DFT results

Calculations on AlSb/Hg0.3125Zn0.6875Se0.125Te0.875 (substrate: InAs(110)) with HSE06 + spin-orbit coupling (remark: this method failed a lab check: barrier for electrons) yield an electron barrier from AlSb into Hg0.3125Zn0.6875Se0.125Te0.875 of -0.559 eV.